Simulation summary

- the gas-phase protolysis AlCl3 + N2H4 → Al(NH2NH)Cl2 + HCl: collision-limit rate theory on ωB97M-V//ωB97X-D3(BJ) (remark: this method missed its lab check on rates; no saddle was found, and the real rate may be far lower; the pair may be trapped as a complex; a second search found a slower path, over a saddle) log10 of an upper limit on the rate constant (cm³ molecule⁻¹ s⁻¹) at 100 °C in the high-pressure limit -15.4, log10 of an upper limit on the rate constant (cm³ molecule⁻¹ s⁻¹) at 200 °C in the high-pressure limit -14.1, log10 of an upper limit on the rate constant (cm³ molecule⁻¹ s⁻¹) at 300 °C in the high-pressure limit -13.3, log10 of an upper limit on the rate constant (cm³ molecule⁻¹ s⁻¹) at 400 °C in the high-pressure limit -12.6